| crystal | space group | case | theory | remark | result |
|---|---|---|---|---|---|
| H-terminated Ge(111) (one H per top Ge) with 7.2 O per nm² adsorbed | - | 1.25 nm² slab cell | r2SCAN+rVV10 | - | mean atomic charge (Bader) of added O coordinated by 1 Ge and 1 H atoms -1.20 e; mean O–Ge interatomic distance for added O bonded to 1 Ge and 1 H 1.797 Å; O–H bond length averaged over added O with 1 Ge and 1 H neighbours 0.965 Å |
| β-gallium oxide | #12 | Zn-Li pair (Zn_Ga–Li_Ga), charge 0, spin 1/2, on the Ga site with 4 O at a mean 1.84 Å and the Ga site with 4 O at a mean 1.84 Å, about C1 symmetry, nucleus: Ga with 6 O at 1.96 to 2.09 Å, 3.28 Å from the atom with the most spin | DD-PBE0 on HSE06 geometries | the sign means little, as η is near 1 | ⁶⁹Ga quadrupole coupling constant -13.5 MHz |
| 6-coordinate surface site on α-AlF3(01-12) | - | reaction Al* + 3 F* + Al(CH3)3(g) → Al vacancy + AlF2(CH3)(g) + AlF(CH3)2(g) at a top Al atom (originally bonded to 6 F), 1.92 nm² slab cell | ωB97M-V//r2SCAN+rVV10 | r2SCAN+rVV10 missed its lab check on which materials etch | overall reaction energy, normalized per atom removed 5.10 eV |
| amorphous Ga-Zn-O with Ga:Zn = 1:5 | - | O atom (bonded to 4 Zn; 3.08 Å from the defect) at an O vacancy holding one H (charge +1; as H on metal; the missing O was bonded to 1 Ga and 2 Zn; nearest metals Zn at 1.7 Å, Zn at 1.9 Å, Ga at 2.4 Å, Zn at 2.8 Å and Zn at 2.8 Å) | DFT (r2SCAN) | not checked against measurements; a learned potential made the glass; without the cell's charged background, about 0.2 eV higher per unit of positive charge; with the core hole its sign may differ | initial-state contribution to the O 1s binding energy shift from the average over O atoms in the defect-free film 0.22 eV; initial-state chemical shift of the O 1s XPS binding energy from the same atom's defect-free value 0.24 eV |
| the gas-phase protolysis GeH4 + CH3C(O)OH → GeH3OC(CH3)(O) + H2 | - | - | PW6B95-D3(BJ)//ωB97X-D3(BJ) | - | ΔH_rxn at 298 K -24.1 kJ mol⁻¹ |
| amorphous Ga-Zn oxide (Ga:Zn = 1:1) | - | O atom (bonded to 2 Ga and 1 Zn; 2.91 Å from the defect) at an O vacancy (charge 0; the missing O was bonded to 2 Ga and 1 Zn; nearest metals Zn at 1.5 Å, Ga at 1.6 Å, Ga at 2.5 Å, Zn at 3.0 Å and Ga at 3.3 Å) | DFT (r2SCAN) | not checked against measurements; a learned potential made the glass; with the core hole its sign may differ | initial-state contribution to the O 1s binding energy shift from the average over O atoms in the defect-free film -0.14 eV; initial-state chemical shift of the O 1s XPS binding energy from the same atom's defect-free value -0.36 eV |
| rupture of the Si–N linkage upon HF2⁻ attack on SiF3–NHSiH3 (a molecular model of silicon nitride) in aqueous media | - | plus 4 explicit H2O, etchant conc. 1 M, proceeding associatively | ωB97M-V/C-PCM//B3LYP-D4 | this method missed its lab check | G(reactant complex) − G(separated reactants) at 25 °C 27.1 kJ mol⁻¹; ΔG for forming the first intermediate, an adduct, from the separate reactants at 25 °C -19.7 kJ mol⁻¹; ΔG(IM2) relative to isolated reactants (adduct, T = 25 °C) -2.3 kJ mol⁻¹; free energy of adduct intermediate IM3 with respect to the isolated reactants at 25 °C -53.4 kJ mol⁻¹; TS4 free energy referenced to the infinitely separated reactants (Si–N bond rupture and H transfer, 25 °C) -31.4 kJ mol⁻¹; ΔG_PC relative to isolated reactants (T = 25 °C) -69.9 kJ mol⁻¹ |
| amorphous In-Zn oxide (In:Zn = 1:2) | - | H atom (neighbours Zn at 1.64 Å (which has 3 O), Zn at 1.73 Å (3 O); nearest O at 2.56 and 2.69 Å) at an O vacancy with one H 3.9 Å away (charge -1; as H on metal; the missing O was bonded to 1 In and 3 Zn; the metals nearest to the vacant site are In at 1.7 Å, Zn at 1.8 Å, In at 2.4 Å, In at 2.5 Å and Zn at 3.2 Å) | DFT (r2SCAN) | such values missed their lab check, which had only other elements; a learned potential made the glass; it may ionize in a larger cell; metals trap two of the electrons, and in HSE06 such forms are almost never as stable as charge +1; includes a lasting rearrangement of the glass; the sign means little, as η is near 1 | ²H NMR quadrupolar coupling parameter C_Q 0.043 MHz; quadrupolar asymmetry 0.93 |
| CH3C(CH2)CH3/D0_23-ZrAl3(110) (Al-terminated) | - | - | detailed balance with unit sticking on r2SCAN+rVV10//rev-vdW-DF2 | the same calculation in rev-vdW-DF2 missed its lab check on binding energies | log10 k_des (s⁻¹) at 200 °C 8.6; log10 k_des (s⁻¹) at 300 °C 10.1; log10 k_des (s⁻¹) at 400 °C 11.2 |
| α-Al2O3 | R-3c | Ge on Al's site next to Si on Al's site, in its lowest form at each charge | hybrid DFT (HSE06) | the pair may not be bound; its two charges lie on unlike sites or axes; not checked against measurements | (0/2+) charge transition level above the VBM 5.16 eV; dε(+2/0)/dP, referenced to the VBM 27 meV/GPa; pressure coefficient of the depth of the (+2/0) charge transition level below the conduction band edge 24 meV/GPa |
| amorphous In-Ga-Zn oxide (In:Ga:Zn = 3:2:1) | - | Ga atom (bonded to 4 O at 1.82 to 1.85 Å), defect-free, quenched sample 5 | LAK on r2SCAN geometries | such values missed their lab check; a learned potential made the glass | ⁷¹Ga quadrupole coupling constant (C_Q) -7.4 MHz |
| atomic O on the Ru(10-10) surface | - | the most weakly bound atom of an adsorbed layer of 14.4 O atoms/nm² (10 per cell), with the others left on the surface, most stable site | rev-vdW-DF2 | metastable, as a structure with a displaced host atom lies lower | maximum displacement of a substrate atom due to all O atoms in the supercell 0.65 Å; lattice distortion energy of the host per cell, induced by all O atoms together 2.00 eV |
| h-boron nitride | #194 | Mg-B pair (Mg_B–B_N), at the measured lattice, charge 0, spin 1/2, about C1 symmetry, nucleus: B with 2 B at 1.60 to 1.61 Å, part of the defect and with the most spin | r2SCAN on HSE06 geometries | in a test radical the isotropic part was over 25% off the all-electron value | isotropic component of the boron-11 hyperfine interaction 184 MHz; axial part b of the boron-11 hyperfine tensor (where A∥ = a + 2b) 32.7 MHz |
| 4H-silicon carbide | - | pair made of F in an interstitial position and a vanadium atom occupying a Si lattice site, 4H polytype, charge +1, spin 1/2, on the quasi-cubic site of Si, about C1 symmetry, nucleus: V with 1 F at 1.85 Å, 4 C at 1.91 to 2.14 Å and 3 Si at 2.52 to 2.57 Å, part of the defect and with the most spin | PBEsol on HSE06 geometries | not checked against measurements; the sign means little, as η is near 1 | ⁵¹V quadrupolar coupling constant -3.33 MHz |
| Si0.75Ge0.25(110)/SiO2 heterostructure with the Si0.75Ge0.25 epitaxially strained to Si | - | Si atom (bonded to 1 F at 1.62 Å and 3 Si at 2.34 to 2.37 Å; bonded to the added F; 1.0 Å into the Si0.75Ge0.25 from the interface) at a Si dangling bond (backed by three Si, a centre of the Pb family) with added F (charge 0; 0.3 Å into the Si0.75Ge0.25 from the interface) in a stack | PBEsol ΔSCF on HSE06 geometries | atoms' shifts narrowly missed their lab check; one small model of the interface; the frozen core made Si's shifts 12% too large in test molecules | Si 2p binding energy shift with respect to the same atom without the defect 0.87 eV; initial-state contribution to the Si 2p core-level shift relative to the same atom without the defect 0.78 eV; core-hole screening contribution to the Si 2p shift with respect to the same atom in the absence of the defect 0.09 eV |
| conversion of adsorbed Rh(acac)(CO)2 into Rh(CH3C(O)CHC(CH2)O)(CO)2* and H* on Rh(211) pre-covered with 5.6 CH3 species nm⁻² | - | 1.78 nm² cell, acac: acetylacetonate | harmonic transition-state theory on optB88-vdW//rev-vdW-DF2 | the same calculation in rev-vdW-DF2 missed its lab check on clean surfaces' barriers; may be too fast, as any rise to the separated fragments isn't counted | log10(k_1/s⁻¹), forward step, T = 200 °C 7.0; log10(k_1/s⁻¹), forward step, T = 300 °C 7.9; log10(k_1/s⁻¹), forward step, T = 400 °C 8.6; log10 of the unblocked reaction probability per gas-surface encounter at 300 °C (no blocking by the layer) 0.0 |